Y₃AgIn₅ [P31m], neutral antisite indium on the yttrium sublattice, simulation box of 27 atoms by r²SCAN → average nearest-neighbor outward relaxation at the defect site 0.020 Å, max. displacement of host atoms 0.273 Å
Ag₄CdGe₂S₇ [Cc], nickel incorporated on the silver sublattice (site 4 of 4), 1 out of 8 by r2SCAN+rVV10 → theoretical largest gap near EF 0.374 eV, theoretical energy gap between occupied and unoccupied states 0.374 eV
YNi₃Si₃ [I4/mmm], gold incorporated on the nickel sublattice (5-fold site), 1 out of 12 by r²SCAN → a-axis lattice constant 3.956 Å, c 24.91 Å, average distance from the dopant site to its 5 nearest neighbors 2.497 Å, relative variation of the volume per atom 2.609 %
BaAuZnGa₂ [I4̄m2] by N12 (remark: doubtful: it includes the strain energy of another functional's geometry) → formation enthalpy -0.38 eV atom⁻¹
AlNbCN [P3m1] by r²SCAN → a-axis lattice constant 3.237 Å, c 5.530 Å
In₄AlN₅ [Cm] by GGA-PBEsol → formation enthalpy -0.25 eV atom⁻¹
Sc₃Au₂CuZn₃ [P6̄2m] by GGA-PBEsol → lowest zone-center optical phonon frequency (negative if imaginary) 82.51 cm-1
CsRbCaCl₄ [I4mm], (100) surface plane, t_film = 13.3 Å by HSE → theoretical VBM–CBM gap 5.80 eV
Bi2Sb4SeTe8, neutral Se-on-Sb antisite (site 3 of 4) in a sheet, 30-atom cell, from the pure elements by HSE (remark: doubtful: it includes the strain energy of another functional's geometry) → defect formation enthalpy ΔHf 1.35 eV
PtCu₃ [P6₃/mmc], (0001) surface plane, t_film = 6.3 Å by MACE-MPA-0 (machine-learned potential) → surface formation energy 1.25 J m-2
CaIrCoSi₂ [I4̄m2], neutral vacancy on the silicon sublattice, pure-element reservoirs, 25-atom supercell by HSE (remark: doubtful: it includes the strain energy of another functional's geometry) → defect formation enthalpy ΔHf 4.15 eV
AuNiBi2 [P-3m1] by HSE (remark: doubtful: it includes the strain energy of another functional's geometry) → formation enthalpy -0.06 eV atom⁻¹